First-principles data

Compound	Symmetry	Method	Result
ordered Al0.5Ga0.5P	P-4m2, #115	PBEsol	volume 20.3 Å³ per atom
TiWRu2	P4/mmm, #123	PBE	density of states within about 0.2 eV of the Fermi level 0.740 states/eV per atom; mean Fermi velocity 4.359 10⁵ m/s